Simulation summary

Calculations on Cs2PtF4Cl2 in I4/mmm with WC yield a hole mass (harmonic mean over directions) of 2.062 m_e and an elastic constant C44 of 7.15 GPa.
Calculations on AuSnAs in R3m, #160 with DFT-LDA yield a hole mass (harmonic mean over directions) of 0.217 m_e.